Simulation summary

When the BF₃⁺ + NH₃ + 2e⁻ channel in electron ionization of gas-phase BF₃(NH₃) is calculated with ωB97M-V//ωB97X-D3(BJ) (remark: not checked against measurements; unsure, as CCSD(T) disagrees), the thermochemical threshold at 0 K is 16.05 eV. When the gas-phase dissociative ionization e⁻ + MoCpH → MoH⁺ + Cp + 2 e⁻ is calculated with B2GP-PLYP-D3(BJ)//ωB97X-D3(BJ) (remark: not checked against measurements; a ground state's spin is unsure), the thermochemical threshold at 0 K is 10.90 eV. When the gas-phase dissociative ionization e⁻ + Si(OH)2(OMe) → Si(OH)(OMe) + OH⁺ + 2 e⁻ is calculated with CCSD(T)//ωB97X-D3(BJ) (remark: not checked against measurements), the thermochemical threshold at 0 K is 16.30 eV. We ran CCSD(T)//ωB97X-D3(BJ) on the gas-phase dissociative electron attachment e⁻ + CH2FCHF2 → CH2FCHF⁻ (as loosely held pieces) + F (parent molecule: 1,1,2-trifluoroethane) (remark: not checked against measurements) and found that its thermochemical threshold at 0 K is 2.87 eV.